Simulation summary

Calculations on the aqueous oxidation of the Si-Si bond of SiH(OH)-SiH2 in the ring SiH(OH)(SiH2)5 (a cluster model of amorphous silicon) by HO2⁻ (3 more waters included explicitly, 1 mol dm⁻³ etchant, oxidation proceeds stepwise) with PBE0-D3(BJ)/SMD//B3LYP-D4 (remark: this method missed its lab check) yield a relative Gibbs energy of the pre-reactive complex (25 °C, separated reactants as zero) of -16.8 kJ mol⁻¹, a G(TS1) − G(separated reactants) for Si–O formation at 25 °C of 24.6 kJ mol⁻¹, a Gibbs energy of the addition intermediate at 25 °C measured from the isolated reactants of 3.3 kJ mol⁻¹, a G$_{rel}$ of TS2 (Si–O formation + Si–Si scission + O–O scission + H transfer, 25 °C, zero at isolated reactants) of 11.3 kJ mol⁻¹ and a Gibbs energy ΔG of the post-reactive complex relative to the reactants at infinite separation (25 °C) of -505.7 kJ mol⁻¹.
Calculations on tetragonal PbTiO$_3$ (001) (space group P4mm) grown on SrO-terminated SrRuO$_3$(001) and capped by SrO-terminated SrMoO$_3$(001), in short circuit (17 cation planes thick, ending in TiO2, cubic perovskite SrRuO3 and cubic perovskite SrMoO3 strained to fit the film, abrupt single-domain model, polarized away from the top interface, reached by spontaneous reversal from the opposite polarity, at the interface that the polarization points away from) with r2SCAN+rVV10 (remark: not checked against measurements) yield an interlayer spacing between the last cation layer of the film and the first electrode layer of 2.09 Å, a buckling of the first electrode layer of 0.33 Å, a total Bader charge in the interface-side half of the electrode slab of 3.23 e/nm², a mean Bader charge q$_{Bader}$ of the film's outermost O of -1.29 e and a maximum protrusion of film oxygen beyond the film's outermost cations of 0.28 Å.
Calculations on W at the coincidence interface of Rh(111) with Ti(0001) (one solute atom per 1.00 nm², matched at 16:13 surface cells, rotated by 13.9°, Ti strained by 1.6% and 1.6%) with PBEsol (remark: not checked against measurements; an idealized interface, with no sites tried inside the Ti) yield a solute binding energy at the most stable site relative to a substitutional site in bulk Rh, negative if bound of 0.22 eV.
With HSE06, we obtain for C on Ga's site with added H near the interface of Si3N4 on the polar faces of GaN (0.5 Å into the GaN from interface 1, the Ga face, (0001), of GaN against Si3N4) (remark: one site in one model; this method missed its lab check) a Fermi contact coupling of 14N at the atom carrying the most spin, charge state -1 of 20.7 MHz.
Calculations on the Si interstitial (Si$_{i}$) in rhombohedral BaTiO$_3$ with HSE06 (remark: a lower state may be missing; the host's gap is unsure; this method missed its lab check) yield a (2+/4+) defect level above the top of the valence band of 3.01 eV and a (2+/4+) defect level below the bottom of the conduction band of 1.15 eV.
Calculations on a Zn atom (bonded to 4 O at 1.94 to 2.12 Å) in amorphous multicomponent oxide with In, Ga and Zn cations in a mole ratio of 5:1:6 (defect-free, melt-quenched sample 6) with r2SCAN with semicore states (remark: such values missed their lab check; a learned potential made the glass) yield an electric quadrupole interaction constant C_Q(⁶⁷Zn) of 19.6 MHz.
Calculations on fluorine incorporated in place of oxygen in an amorphous oxide of In, Ga and Zn in the atomic ratio 2:1:2 (original O-site coordination: 1 Ga + 2 In at 1.90, 2.04 and 2.11 Å, respectively) with HSE06 (relaxed in HSE06) (remark: a learned potential made the glass; not checked against measurements; one site in one model; one of its charges may have a lower form) yield a (-/+) defect level below the bottom of the conduction band of -0.91 eV.
With HSE06, we obtain for a substitutional N impurity at the O site complexed with a substitutional Ta impurity at the Hf site (N$_{O}$–Ta$_{Hf}$) in ordered Hf$_{0.5}$Zr$_{0.5}$O$_2$ (space group Pc) (ordered alloy, ground-state structure in each charge state) (remark: not checked against measurements) a (-/0) defect level above the top of the valence band of 5.02 eV, a ∂(ε(0/-1) − E$_{VBM}$)/∂P of 18 meV/GPa and a linear pressure coefficient of E$_{CBM}$ − ε(0/-1) of -7 meV/GPa.